Computed values

Calculations on perovskite BaTiO3 with 2 Zr for Ti in 8 formula units (one quasi-random cell, stress-free, space group Cm, pseudocubic axes a ≤ b ≤ c) with PBEsol (remark: not checked against measurements; includes local shifts around the defects) yield a mean polar displacement of Ti along a of 0.078 Å, a mean polar displacement of Ti along b of 0.078 Å and a mean polar displacement of Ti along c of 0.179 Å.
Calculations on the reaction C2H5O* + H2O → EtOH + OH* at a full inhibitor layer of ethanol (bound by EtOH + OH* → C2H5O* + H2O; 5.9 per nm²) on amorphous HfO2 with 6.7 OH per nm² (1.19 nm² cell, gas at 10 Pa) with transition-state theory on rev-vdW-DF2//r2SCAN+rVV10 (remark: r2SCAN+rVV10 missed its lab check on layers' densities and losses; one patch of a glass that a learned potential made; the reference surface relaxed to a lower form) yield a Arrhenius activation energy of the reaction from the adsorbed state (250 °C) of 0.61 eV, a log10 of the rate constant of the reaction from the adsorbed state in s⁻¹ (250 °C) of 7.1, a log10 of the reverse rate constant in s⁻¹ (250 °C) of 12.3 and a log10 of the reaction probability per collision (250 °C) of -1.2.
With LAK on r2SCAN geometries, we obtain for an O atom (bonded to 2 In and 1 Zn; 3.99 Å from the defect) at interstitial H (charge -1; as H on metal; nearest metals In at 1.9 Å, In at 1.9 Å, Zn at 2.9 Å, Ga at 3.1 Å and Zn at 3.7 Å) in amorphous InGaZnO₄ generated with a cooling rate of 270 K/ps (remark: such values missed their lab check; a learned potential made the glass; usually not the lowest form at this charge) a quadrupole coupling C_Q of ¹⁷O of 4.76 MHz.
Calculations on Ag diffusion via vacancies in hexagonal TaN (space group P-6m2) (Ta-site substitutional–vacancy pair, vacancy also on the Ta site) with RPBE on r2SCAN geometries (remark: not checked against measurements) yield a solute-vacancy binding energy (positive if they attract) of 0.69 eV.
With LAK on r2SCAN geometries, we obtain for an O atom (bonded to 1 Ga and 3 Zn; 2.85 Å from the defect) at interstitial H (charge -1; as H on metal; nearest metals Zn at 1.6 Å, Zn at 1.7 Å, Zn at 2.7 Å, Zn at 3.0 Å and Zn at 3.0 Å) in amorphous In-Ga-Zn oxide (In:Ga:Zn = 1:3:6) (remark: such values missed their lab check; a learned potential made the glass; usually not the lowest form at this charge; the sign means little, as η is near 1) a quadrupole coupling C_Q of ¹⁷O of 1.85 MHz.
With RPBE//rev-vdW-DF2, we obtain for the reaction Ta(CH3O)5(g) + 2 SiH3N(CH3)2(g) → TaSi2(s) + 2 CH3NCH2(g) + 5 CO(g) + 23/2 H2(g) (remark: this method missed its lab check, putting depositions too far uphill) an electronic reaction energy of 11.36 eV, a reaction free energy with each gas at 1 bar (200 °C) of -0.38 eV, a reaction free energy with each gas at 1 bar (300 °C) of -2.34 eV and a reaction free energy with each gas at 1 bar (400 °C) of -4.31 eV.
Calculations on the reaction N-[C4H8O]* + HfCp(NMe2)3 → N-Hf(C5H5)(NMe2)2* + [C4H8O]NMe2* (HfCp(NMe2)3 = (cyclopentadienyl)tris(dimethylamido)hafnium) at a full inhibitor layer of butanal (bound by butanal → C4H8O*; 0.9 per nm²) on amorphous Si₃N₄ with 4.3 NH₂ and 4.3 NH per 100 Å² of surface (at a gas pressure of 10 Pa, in a 1.16 nm² simulation cell) with transition-state theory on rev-vdW-DF2//r2SCAN+rVV10 (remark: not checked against measurements; a structure isn't fully relaxed; from a constrained structure, not a true saddle; its edge-sharing tetrahedra may be unusually reactive; one patch of a glass that a learned potential made; the final products' energy is unknown; the slab has a lower form; with estimated vibrations) yield a log10 of the net rate per site in s⁻¹, ignoring competing reactions (150 °C) of -58.1, a log10 of the net rate per site in s⁻¹, ignoring competing reactions (250 °C) of -47.8 and a log10 of the net rate per site in s⁻¹, ignoring competing reactions (350 °C) of -40.8.
With rev-vdW-DF2, we obtain for adsorbed CH₃C(C)CH₃ on Al/Co-terminated CoAl(110) a net Bader charge on the adsorbate of -0.79 e, a work function change on adsorption (one adsorbate per 0.91 nm²) of -0.70 eV and a highest harmonic wavenumber of the adsorbate of 2996 cm-1.